Simulation summary

harmonic transition-state theory on r²SCAN+rVV10//rev-vdW-DF2 run on SiH₂I₂(a) → SiH₂I(a) + I(a) on Si-terminated NbSi₂(101̄2) predosed to a coverage of 16.3 F atoms/nm², 1.53 nm² surface supercell (remark: the same calculation in rev-vdW-DF2 missed its lab check on clean surfaces' barriers; the surface itself rearranges; it may split as it lands; the layer has a lower arrangement that the search missed; the layer rearranges into a higher form than its reference, and a lower one may exist; may include a further rebuilding of the surface; only an estimate, as no saddle converged) finished: log10 of the forward rate constant in s⁻¹ at 200 °C = -12.6, log10 of the forward rate constant in s⁻¹ at 300 °C = -8.1, log10 of the forward rate constant in s⁻¹ at 400 °C = -4.9
harmonic transition-state theory on RPBE//rev-vdW-DF2 run on hydrogen transfer to the surface (SiH₂Cl₂* → SiHCl₂* + H*) on tetragonal WSi₂(112) with Si termination and an initial Si adatom density of 14.5 nm⁻², 1.24 nm² surface supercell (remark: the surface itself rearranges; the layer rearranges into a lower form than its reference; an adsorbed state may be short-lived; the search may have missed a lower arrangement of the layer) finished: log10 of the forward rate constant in s⁻¹ at 200 °C = 6.9, log10 of the forward rate constant in s⁻¹ at 300 °C = 7.7, log10 of the forward rate constant in s⁻¹ at 400 °C = 8.3